Simulation summary

1. HfZrSe₂Te₂ (P3̄m1, #164), biaxial ε∥ = -1%, (0001) plane: rev-vdW-DF2 average volume per atom 27.2 Å3/atom
2. MAX-phase Zr₂InN, +1% [0001] uniaxial strain: r²SCAN ⟨ε⊥⟩ -0.299 %
3. BaCoO₂H (P4/mmm, #123): SCAN+rVV10 magnetic moment per atom 0.42 μB per atom
4. Sn₃SSeTe (C2, #5), ordering with C2 symmetry, 71% of pairs unlike: BEEF-vdW (remark: doubtful: it includes the strain energy of another functional's geometry) energy relative to the ordered Imm2 structure -5.497 meV per atom
5. NaAu₃MnTe₄ (P4̄3m, #215), constrained to the NaAu₃TiTe₄ lattice: HSE (remark: doubtful) density of states N(E) averaged over approximately EF ± 0.2 eV 0.349 states/eV per atom
6. K4Na2PBi (P-6m2): r²SCAN (remark: without LO-TO splitting) ω_max(Γ) 173 1/cm
7. SrCaPd₈Sn₄ (I422, #97): GGA-PBEsol density of states N(E) averaged over approximately EF ± 0.4 eV 0.412 states/eV per atom
8. AgInZnGeTe₄ (I4̄, #82): DFT-LDA CBM effective mass 0.25 m_e
9. Fe₂WCSn (P4/mmm, #123), biaxial ε∥ = +2%, (001) plane: r2SCAN+rVV10 magnetic moment per atom 0.80 μB per atom
10. NaCu₂LaAs₂ (P3̄m1, #164): r²SCAN density of states N(E) averaged over approximately EF ± 0.2 eV 0.089 states/eV per atom
11. Ni₃Cu₅ (P4mm, #99), +1% [110] uniaxial strain: PET-OMat-S (machine-learned potential) E_strain 0.601 meV per atom, σ_uniaxial (tensile > 0) 1.639 GPa
12. ordered ScTe₀.₅Se₀.₅ (R3m, #160), ordering with R3m symmetry, 55% of pairs unlike: SevenNet-l3i5 (machine-learned potential) E_form -1.37 eV/atom
13. Nb₃MoN₄ (P6̄m2, #187), +1.5% (0001) biaxial strain, out-of-plane dimension fixed: r²SCAN density of states N(E) averaged over approximately EF ± 0.2 eV 0.288 states/eV per atom, E_strain 11.97 meV per atom, average in-plane stress (tensile positive) 11.73 GPa
14. AlPSnS (P3m1, #156): rev-vdW-DF2 direction-averaged hole mass mh (harmonic mean) 0.315 m_e, Voigt–Reuss–Hill shear modulus 20.64 GPa, Hill Young's modulus EH 51.14 GPa, single-crystal elastic constant C11 104.3 GPa, single-crystal elastic constant C12 25.76 GPa
15. In3Al2P2N2As (Pm), +2% uniaxial strain along [001]: PET-OMat-S (machine-learned potential) average volume per atom 20.2 Å3/atom
16. Hf₇AlN₂ (Fm3̄m, #225), constrained to the Ti₇AlN₂ lattice: HSE bulk modulus B 364 GPa
17. CsNiO₂ (Cmcm, #63), FM state: SCAN largest atomic spin magnetic moment 0.607 μB
18. Ni₃AlZn₂Ga (C2/m, #12), biaxial ε∥ = -2.4%, (010) plane: mBEEF density of states N(E) averaged over approximately EF ± 0.2 eV 0.457 states/eV per atom
19. IrNi₅ (P6̄2m, #189), biaxial ε∥ = +0.75%, (0001) plane: GGA-PBEsol lattice strain perpendicular to the (0001) planes -0.569 %
20. YSc₂Al₂N₅ (C2/m, #12), +1% (001) biaxial strain, out-of-plane dimension fixed: HSE calculated Eg (direct) 2.260 eV
21. Cs₂KRhCl₆ (Fm3̄m, #225): PET-OMat-S (machine-learned potential) bulk modulus B 19 GPa
22. C31H27NO (P1), -1.2% biaxial strain in the (100) plane: rVV10 E_strain 0.171 meV per atom, average in-plane stress (tensile positive) -0.168 GPa
23. CdHg₃S₂Te₂ (R3m, #160): Stillinger-Weber (force field) lowest optical phonon frequency at Γ (imaginary shown as negative) 32.26 1/cm
24. Sc2In2AlN5 (R3m), at 20 GPa: GGA-PBEsol length of lattice vector a 3.092 angstrom, lattice constant c 37.37 angstrom, density ρ 6.707 g/cm^3, mean nearest-neighbour distance 2.150 angstrom, average of the 6 shortest interatomic distances from the Al site 2.080 angstrom
25. C₂H₃AuClN (P2₁/m, #11): M08-SO calculated VBM–CBM gap 6.82 eV
26. Ba₃CaCo₂O₈ (P3̄m1, #164): MS-B86bl (remark: not the ground state) magnetic moment per atom 0.71 μB per atom
27. Nb2Mo3 (R-3m): MACE-MPA-0 (machine-learned potential) average volume per atom 16.6 Å3/atom
28. CsVCl6 (F-43m): SevenNet-0 (machine-learned potential) bulk modulus B 9 GPa
29. MnRu2PtNi4 (P4/mmm): PBEsol+DMFT largest long-lived d-shell local moment in the paramagnetic state 2.595 μB, largest instantaneous d-shell magnetic moment 3.100 μB
30. FePd₄In₅ (P4/mmm, #123): BEEF-vdW density of states N(E) averaged over approximately EF ± 0.2 eV 0.526 states/eV per atom, spin polarization near EF -33.43 %, largest atomic spin magnetic moment 2.448 μB
31. V₂FeCo₃ (C2, #5): PBEsol+DMFT largest long-lived d-shell local moment in the paramagnetic state 1.086 μB, largest instantaneous d-shell magnetic moment 2.031 μB, quasiparticle mass renormalization 1.814
32. V2Se5 (Pmmn): HSE06+D3(BJ) E_form -0.26 eV/atom